DFT results

- rhombohedral ordered Mg0.5Zn0.5O [R-3m]: PBEsol hole eff. mass (directional harmonic avg.) 1.063 m₀
- orthorhombic ordered Ba0.25Sr0.75SnO3 [Pmm2]: PBEsol (remark: doubtful) hole eff. mass (directional harmonic avg.) 1.633 m₀
- orthorhombic ordered Ba0.5Sr0.5HfO3 [Imm2]: PBE (remark: doubtful) hole eff. mass (directional harmonic avg.) 2.172 m₀
- rhombohedral ordered In0.5Ga0.5Se [R3m]: r²SCAN+SOC hole eff. mass (directional harmonic avg.) 0.199 m₀
- In3Al3Sb2P2As2 [Cm]: PBE hole eff. mass (directional harmonic avg.) 0.124 m₀
- tetragonal barium tin tetrafluoride [P4/nmm], freestanding sheet, 2 layers: PBE+D3(BJ) hole eff. mass (directional harmonic avg.) 1.766 m₀
- monoclinic WSnO5 [Pm]: r²SCAN (remark: doubtful) hole eff. mass (directional harmonic avg.) 2.534 m₀
- orthorhombic ordered W0.5Mo0.5Se2 [Pmmn], freestanding sheet, 2 layers: GLLB-SC hole eff. mass (directional harmonic avg.) 1.252 m₀
- monoclinic ordered Mg0.8Zn0.2O [C2/m]: PBEsol hole eff. mass (directional harmonic avg.) 1.206 m₀
- cubic perovskite cesium cadmium tribromide [Pm-3m]: AM05 (remark: doubtful) hole eff. mass (directional harmonic avg.) 1.175 m₀
- rhombohedral GaAlBiYO6 [R3]: WC hole eff. mass (directional harmonic avg.) 1.581 m₀
- triclinic Al4Ga2P2SbAs3 [P1]: PBEsol hole eff. mass (directional harmonic avg.) 0.217 m₀, GaAl2PAs2–GaAl2PSb2 mixing energy (Cm endmembers as reference) 7.023 meV per atom
- Mg9Zn2CdO12 [C2/m]: vdW-DF hole eff. mass (directional harmonic avg.) 1.127 m₀
- orthorhombic bismuth(III) oxybromide [Pnma]: LDA hole eff. mass (directional harmonic avg.) 1.150 m₀
- rhombohedral ordered GaTe0.5Se0.5 [R3m], freestanding sheet, 2 layers: PBE+D3(BJ) hole eff. mass (directional harmonic avg.) 0.208 m₀
- alpha-germanium(II) sulfide, freestanding sheet, 2 layers: LDA hole eff. mass (directional harmonic avg.) 1.477 m₀
- orthorhombic titanium orthosilicate [Cmmm]: SCAN hole eff. mass (directional harmonic avg.) 1.698 m₀
- Na3LiH4 [Pm-3m]: vdW-DF-cx hole eff. mass (directional harmonic avg.) 1.051 m₀, Voigt–Reuss–Hill shear modulus 22.12 GPa, aggregate Young's modulus Y (VRH) 50.22 GPa, ω_max(Γ) of the simulation cell 913.2 cm-1
- Sn2GeSi5 [Pm]: PBE (remark: doubtful: the gap is so narrow that the bands may be inverted) hole eff. mass (directional harmonic avg.) 0.123 m₀
- rhombohedral CdPSe3 [R-3]: LDA hole eff. mass (directional harmonic avg.) 0.914 m₀
- Al2B2P3N [P-6m2]: r²SCAN hole eff. mass (directional harmonic avg.) 1.002 m₀
- rhombohedral Li2GeWO6 [R-3]: revPBE hole eff. mass (directional harmonic avg.) 2.268 m₀
- tetragonal Mo2BiAgO8 [I-4]: PBE+U (remark: doubtful) hole eff. mass (directional harmonic avg.) 5.459 m₀
- monoclinic ScBr2Cl [Pm]: PBEsol (remark: doubtful) hole eff. mass (directional harmonic avg.) 0.659 m₀
- Ba2SrSn3O9 [P-3m1]: PBE+D3(BJ) hole eff. mass (directional harmonic avg.) 1.019 m₀, BaSnO3–SrSnO3 mixing energy (Pm-3m endmembers as reference) 1.322 meV per atom
- monoclinic ordered Zn0.5Cd0.5In2Se4 [C2]: PW91 hole eff. mass (directional harmonic avg.) 0.650 m₀, CdIn2Se4–ZnIn2Se4 mixing energy (Aem2 endmembers as reference) 1.388 meV per atom
- MoSeTe [R3m], sheet, 2 layers: PBE+D3(BJ) (remark: doubtful) hole eff. mass (directional harmonic avg.) 1.570 m₀
- monoclinic ordered GeS0.5Se0.5 [P21/m]: mBJ (remark: doubtful) hole eff. mass (directional harmonic avg.) 0.621 m₀
- rhombohedral Ga3ScO6 [R3]: PBE (remark: doubtful) hole eff. mass (directional harmonic avg.) 1.957 m₀
- hexagonal SrBaH3NO6 [P-6]: PBE+D3 (remark: doubtful) hole eff. mass (directional harmonic avg.) 3.930 m₀
- monoclinic ZnBaOSe [Pm]: PBE hole eff. mass (directional harmonic avg.) 0.634 m₀
- monoclinic ordered BaZn0.5Cd0.5OSe [Pm]: PBE hole eff. mass (directional harmonic avg.) 0.519 m₀